Computed values

substitutional P at a Si dangling-bond site with two C and one N back bonds near the nitrided SiO2/4H-SiC(11-20) interface, 0.7 Å on the 4H-SiC side of interface 2 by hybrid DFT (HSE06) (remark: one site in one model; this method missed its lab check) => P-31 Fermi contact hyperfine constant A_iso of the most spin-polarized atom, charge state +1 1171.2 MHz